First-principles data

H3O⁺-mediated Y–O bond hydrolysis in YCl2(H2O)–OY(OH)2(H2O) (Y2O3 cluster model) in aqueous solution (3 further explicit waters, etchant at 1 mol/L, hydrolysis) was studied in r2SCAN-D4/SMD//B3LYP-D4 (remark: this method missed its lab check; the change with temperature is unreliable; the metal has fewer neighbors than in many solids, so may react far more easily than its film; the metal may hold too few waters; ωB97M-V's barriers on metals are below measured ones; forms with a further bridge, which can be much lower, were left out), where its log10 of the reaction rate per bond in 1/s from the Eyring equation at 80 °C with 1 M etchant equals 5.2 and its log10 of the reaction rate per bond in 1/s from the Eyring equation at 160 °C with 1 M etchant equals 6.3.